{"compound": "Ga-doped antipolar orthorhombic Pbca ZrO2 with 6.25% Ga on the cation sites and 1.56% charge-compensating O vacancies on the O sites", "system": "epitaxially strained to the (001) plane of the polar phase at +3% biaxial strain, in its own lowest-energy orientation, single Zr30Ga2O63 SQS", "method": "r²SCAN+rVV10", "remark": "not checked against measurements", "shortest edge of the pseudocubic cell [Å]": 4.899, "middle edge of the pseudocubic cell [Å]": 5.202, "longest edge of the pseudocubic cell [Å]": 5.419}
{"compound": "Y-doped antipolar orthorhombic Pbca Hf0.5Zr0.5O2 with 12.5% Y on the cation sites and 3.12% charge-compensating O vacancies on the O sites", "system": "epitaxially strained to the (111) plane of the polar phase at -2% biaxial strain, in its own lowest-energy orientation, single Hf14Zr14Y4O62 SQS", "method": "DFT-LDA", "remark": "not checked against measurements", "shortest edge of the pseudocubic cell [Å]": 5.015, "middle edge of the pseudocubic cell [Å]": 5.050, "longest edge of the pseudocubic cell [Å]": 5.129}
{"compound": "monoclinic (P21/c) Hf0.5Zr0.5O2 with Ge on 6.25% of the cation sites and Ce on 6.25% of the cation sites", "system": "stress-free, one quasi-random Hf14Zr14Ge2Ce2O64 cell", "method": "DFT-LDA", "remark": "not checked against measurements", "shortest edge of the pseudocubic cell [Å]": 5.083, "middle edge of the pseudocubic cell [Å]": 5.117, "longest edge of the pseudocubic cell [Å]": 5.301}
{"compound": "monoclinic (P21/c) Hf0.5Zr0.5O2 with Se on 1.56% of the anion sites", "system": "stress-free, one quasi-random Hf16Zr16O63Se cell", "method": "DFT (PBEsol)", "remark": "not checked against measurements", "shortest edge of the pseudocubic cell [Å]": 5.123, "middle edge of the pseudocubic cell [Å]": 5.235, "longest edge of the pseudocubic cell [Å]": 5.255}
{"compound": "N-doped antipolar Pbca ZrO2 (3.12% of anion sites) with charge-compensating vacancies on 1.56% of the O sites", "system": "Zr32O61N2 cell, energetically most favorable orientation of this phase when held to the polar phase's (001) plane at +2% equibiaxial strain", "method": "DFT (PBEsol)", "remark": "not checked against measurements", "shortest edge of the pseudocubic cell [Å]": 4.954, "middle edge of the pseudocubic cell [Å]": 5.155, "longest edge of the pseudocubic cell [Å]": 5.357}
{"compound": "terbium-doped ZrO2, monoclinic P21/c polymorph, 12.5% cation-site substitution, 3.12% of O sites vacant as compensation", "system": "σ = 0, single SQS configuration, Zr28Tb4O62", "method": "r²SCAN+rVV10", "remark": "not checked against measurements", "shortest edge of the pseudocubic cell [Å]": 5.181, "middle edge of the pseudocubic cell [Å]": 5.245, "longest edge of the pseudocubic cell [Å]": 5.332}
{"compound": "Ba-doped, O-deficient tetragonal Hf0.75Zr0.25O2 (P42/nmc) with Ba on 6.25% of cation sites and compensating vacancies on 3.12% of O sites", "system": "σ = 0, single SQS configuration, Hf23Zr7Ba2O62", "method": "r2SCAN meta-GGA", "remark": "not checked against measurements; the tetragonal cell is distorted, and is tetragonal only on average", "shortest edge of the pseudocubic cell [Å]": 5.118, "middle edge of the pseudocubic cell [Å]": 5.137, "longest edge of the pseudocubic cell [Å]": 5.218}
{"compound": "Ba,W co-doped antipolar orthorhombic Pbca HfO2 with 6.25% Ba and 6.25% W on the cation sites", "system": "σ = 0, single SQS configuration, Hf28Ba2W2O64", "method": "r2SCAN meta-GGA", "remark": "not checked against measurements", "shortest edge of the pseudocubic cell [Å]": 5.064, "middle edge of the pseudocubic cell [Å]": 5.117, "longest edge of the pseudocubic cell [Å]": 5.255}
{"compound": "barium-doped HfO2 in the polar Pca2_1 phase, Ba on 6.25% of cation sites with compensating V_O on 3.12% of O sites", "system": "epitaxially strained to the (111) plane of the polar phase at +2% biaxial strain, in its own lowest-energy orientation, single Hf30Ba2O62 SQS", "method": "DFT-LDA", "remark": "not checked against measurements", "shortest edge of the pseudocubic cell [Å]": 5.018, "middle edge of the pseudocubic cell [Å]": 5.094, "longest edge of the pseudocubic cell [Å]": 5.218}
{"compound": "antipolar orthorhombic Pbca Hf0.5Zr0.5O2", "system": "epitaxially strained to the (011) plane of the polar phase at 0% biaxial strain, in its own lowest-energy orientation, single Hf16Zr16O64 SQS", "method": "r2SCAN meta-GGA", "remark": "not checked against measurements", "shortest edge of the pseudocubic cell [Å]": 5.024, "middle edge of the pseudocubic cell [Å]": 5.081, "longest edge of the pseudocubic cell [Å]": 5.267}
{"compound": "Sc,V co-doped antipolar orthorhombic Pbca ZrO2 with 6.25% Sc and 6.25% V on the cation sites", "system": "σ = 0, single SQS configuration, Zr28Sc2V2O64", "method": "r²SCAN+rVV10", "remark": "not checked against measurements", "shortest edge of the pseudocubic cell [Å]": 5.000, "middle edge of the pseudocubic cell [Å]": 5.062, "longest edge of the pseudocubic cell [Å]": 5.231}
{"compound": "Ga-doped, O-deficient tetragonal Hf0.25Zr0.75O2 (P42/nmc) with Ga on 12.5% of cation sites and compensating vacancies on 3.12% of O sites", "system": "σ = 0, single SQS configuration, Zr21Hf7Ga4O62", "method": "r2SCAN meta-GGA", "remark": "not checked against measurements; the tetragonal cell is distorted, and is tetragonal only on average", "shortest edge of the pseudocubic cell [Å]": 5.069, "middle edge of the pseudocubic cell [Å]": 5.094, "longest edge of the pseudocubic cell [Å]": 5.165}
{"compound": "monoclinic (P21/c) Hf0.5Zr0.5O2 with Y on 3.12% of the cation sites and F on 1.56% of the anion sites", "system": "stress-free, one quasi-random Zr16Hf15YO63F cell", "method": "DFT-LDA", "remark": "not checked against measurements", "shortest edge of the pseudocubic cell [Å]": 5.081, "middle edge of the pseudocubic cell [Å]": 5.166, "longest edge of the pseudocubic cell [Å]": 5.240}
{"compound": "t-phase ZrO2 (P42/nmc) doped with 3.12% La (cation-site basis) and 1.56% H (anion-site basis)", "system": "σ = 0, single SQS configuration, Zr31LaO63H", "method": "HSE06 hybrid DFT", "remark": "not checked against measurements", "shortest edge of the pseudocubic cell [Å]": 5.093, "middle edge of the pseudocubic cell [Å]": 5.093, "longest edge of the pseudocubic cell [Å]": 5.221}
{"compound": "tetragonal (P42/nmc) HfO2 with Ca on 3.12% of the cation sites and Ta on 6.25% of the cation sites", "system": "stress-free, one quasi-random Hf29Ta2CaO64 cell", "method": "DFT-LDA", "remark": "not checked against measurements; the tetragonal cell is distorted, and is tetragonal only on average", "shortest edge of the pseudocubic cell [Å]": 5.032, "middle edge of the pseudocubic cell [Å]": 5.037, "longest edge of the pseudocubic cell [Å]": 5.078}
{"compound": "Sr-doped antipolar orthorhombic Pbca Hf0.25Zr0.75O2 with 3.12% Sr on the cation sites and 1.56% charge-compensating O vacancies on the O sites", "system": "σ = 0, single SQS configuration, Zr24Hf7SrO63", "method": "DFT-LDA", "remark": "not checked against measurements", "shortest edge of the pseudocubic cell [Å]": 4.983, "middle edge of the pseudocubic cell [Å]": 5.049, "longest edge of the pseudocubic cell [Å]": 5.214}
{"compound": "t-phase ZrO2 (P42/nmc) doped with 3.12% V (cation-site basis) and 1.56% N (anion-site basis)", "system": "σ = 0, single SQS configuration, Zr31VO63N", "method": "r²SCAN+rVV10", "remark": "not checked against measurements", "shortest edge of the pseudocubic cell [Å]": 5.079, "middle edge of the pseudocubic cell [Å]": 5.079, "longest edge of the pseudocubic cell [Å]": 5.200}
{"compound": "Al-doped antipolar orthorhombic Pbca Hf0.25Zr0.75O2 with 6.25% Al on the cation sites and 1.56% charge-compensating O vacancies on the O sites", "system": "σ = 0, single SQS configuration, Zr23Hf7Al2O63", "method": "DFT-LDA", "remark": "not checked against measurements", "shortest edge of the pseudocubic cell [Å]": 4.964, "middle edge of the pseudocubic cell [Å]": 5.017, "longest edge of the pseudocubic cell [Å]": 5.172}
{"compound": "monoclinic (P21/c) HfO2 with Lu on 6.25% of the cation sites and compensating vacancies on 1.56% of the O sites", "system": "clamped to the polar phase's (001) plane at -2% biaxial strain, in its own lowest orientation, one quasi-random Hf30Lu2O63 cell", "method": "r2SCAN meta-GGA", "remark": "not checked against measurements", "shortest edge of the pseudocubic cell [Å]": 4.940, "middle edge of the pseudocubic cell [Å]": 5.149, "longest edge of the pseudocubic cell [Å]": 5.375}
{"compound": "Mg,Ta co-doped antipolar orthorhombic Pbca ZrO2 with 3.12% Mg and 6.25% Ta on the cation sites", "system": "σ = 0, single SQS configuration, Zr29Ta2MgO64", "method": "DFT-LDA", "remark": "not checked against measurements", "shortest edge of the pseudocubic cell [Å]": 4.972, "middle edge of the pseudocubic cell [Å]": 5.020, "longest edge of the pseudocubic cell [Å]": 5.197}
{"compound": "Al+V co-substituted Hf0.5Zr0.5O2 with the tetragonal P42/nmc structure (cation-site fractions: 9.38% Al, 9.38% V)", "system": "σ = 0, single SQS configuration, Hf13Zr13Al3V3O64", "method": "HSE06 hybrid DFT", "remark": "not checked against measurements; the tetragonal cell is distorted, and is tetragonal only on average", "shortest edge of the pseudocubic cell [Å]": 5.018, "middle edge of the pseudocubic cell [Å]": 5.046, "longest edge of the pseudocubic cell [Å]": 5.280}
{"compound": "Al-doped, O-deficient tetragonal ZrO2 (P42/nmc) with Al on 12.5% of cation sites and compensating vacancies on 3.12% of O sites", "system": "epitaxially strained to the (111) plane of the polar phase at -2% biaxial strain, in its own lowest-energy orientation, single Zr28Al4O62 SQS", "method": "DFT (PBEsol)", "remark": "not checked against measurements; the tetragonal cell is distorted, and is tetragonal only on average", "shortest edge of the pseudocubic cell [Å]": 5.030, "middle edge of the pseudocubic cell [Å]": 5.066, "longest edge of the pseudocubic cell [Å]": 5.134}
{"compound": "Sc-doped antipolar orthorhombic Pbca ZrO2 with 12.5% Sc on the cation sites and 3.12% charge-compensating O vacancies on the O sites", "system": "epitaxially strained to the (001) plane of the polar phase at -2% biaxial strain, in its own lowest-energy orientation, single Zr28Sc4O62 SQS", "method": "r²SCAN+rVV10", "remark": "not checked against measurements", "shortest edge of the pseudocubic cell [Å]": 4.963, "middle edge of the pseudocubic cell [Å]": 5.127, "longest edge of the pseudocubic cell [Å]": 5.247}
{"compound": "6.25 cat.% La + 6.25 cat.% Sc co-doped tetragonal ZrO2 (P42/nmc) with compensating O vacancies on 3.12% of O sites", "system": "σ = 0, single SQS configuration, Zr28La2Sc2O62", "method": "r²SCAN+rVV10", "remark": "not checked against measurements; the tetragonal cell is distorted, and is tetragonal only on average", "shortest edge of the pseudocubic cell [Å]": 5.121, "middle edge of the pseudocubic cell [Å]": 5.122, "longest edge of the pseudocubic cell [Å]": 5.183}
{"compound": "potassium-doped HfO2, monoclinic P21/c polymorph, 6.25% cation-site substitution, 4.69% of O sites vacant as compensation", "system": "σ = 0, single SQS configuration, Hf30K2O61", "method": "DFT-LDA", "remark": "not checked against measurements", "shortest edge of the pseudocubic cell [Å]": 5.048, "middle edge of the pseudocubic cell [Å]": 5.158, "longest edge of the pseudocubic cell [Å]": 5.241}
{"compound": "(Al, P) co-doped monoclinic HfO2 (P21/c) with 9.38% Al and 9.38% P on the cation sites", "system": "σ = 0, single SQS configuration, Hf26Al3P3O64", "method": "DFT (PBEsol)", "remark": "not checked against measurements", "shortest edge of the pseudocubic cell [Å]": 5.057, "middle edge of the pseudocubic cell [Å]": 5.158, "longest edge of the pseudocubic cell [Å]": 5.323}
{"compound": "(Sc, V) co-doped monoclinic HfO2 (P21/c) with 6.25% Sc and 6.25% V on the cation sites", "system": "σ = 0, single SQS configuration, Hf28Sc2V2O64", "method": "r²SCAN+rVV10", "remark": "not checked against measurements", "shortest edge of the pseudocubic cell [Å]": 5.065, "middle edge of the pseudocubic cell [Å]": 5.147, "longest edge of the pseudocubic cell [Å]": 5.280}
{"compound": "O-deficient orthorhombic Pca2_1 Hf0.5Zr0.5O2 with uncompensated vacancies on 3.12% of the O sites", "system": "epitaxially strained to the (111) plane of the polar phase at +2% biaxial strain, in its own lowest-energy orientation, single Hf16Zr16O62 SQS", "method": "DFT-LDA", "remark": "not checked against measurements", "shortest edge of the pseudocubic cell [Å]": 5.025, "middle edge of the pseudocubic cell [Å]": 5.043, "longest edge of the pseudocubic cell [Å]": 5.241}
{"compound": "antipolar orthorhombic (Pbca) Hf0.5Zr0.5O2 with N on 3.12% of the anion sites and compensating vacancies on 1.56% of the O sites", "system": "clamped to the polar phase's (111) plane at +2% biaxial strain, in its own lowest orientation, one quasi-random Hf16Zr16O61N2 cell", "method": "r2SCAN meta-GGA", "remark": "not checked against measurements", "shortest edge of the pseudocubic cell [Å]": 5.090, "middle edge of the pseudocubic cell [Å]": 5.129, "longest edge of the pseudocubic cell [Å]": 5.292}
{"compound": "Y-doped antipolar orthorhombic Pbca HfO2 with 6.25% Y on the cation sites and 1.56% charge-compensating O vacancies on the O sites", "system": "epitaxially strained to the (001) plane of the polar phase at +2% biaxial strain, in its own lowest-energy orientation, single Hf30Y2O63 SQS", "method": "r²SCAN+rVV10", "remark": "not checked against measurements", "shortest edge of the pseudocubic cell [Å]": 4.948, "middle edge of the pseudocubic cell [Å]": 5.135, "longest edge of the pseudocubic cell [Å]": 5.350}
{"compound": "Er-doped antipolar orthorhombic Pbca HfO2 with 6.25% Er on the cation sites and 1.56% charge-compensating O vacancies on the O sites", "system": "epitaxially strained to the (111) plane of the polar phase at +2% biaxial strain, in its own lowest-energy orientation, single Hf30Er2O63 SQS", "method": "DFT-LDA", "remark": "not checked against measurements", "shortest edge of the pseudocubic cell [Å]": 5.042, "middle edge of the pseudocubic cell [Å]": 5.057, "longest edge of the pseudocubic cell [Å]": 5.216}
{"compound": "antipolar orthorhombic (Pbca) HfO2 with S on 1.56% of the anion sites", "system": "no external stress, supercell composition Hf32O63S", "method": "r2SCAN meta-GGA", "remark": "not checked against measurements", "shortest edge of the pseudocubic cell [Å]": 5.025, "middle edge of the pseudocubic cell [Å]": 5.072, "longest edge of the pseudocubic cell [Å]": 5.248}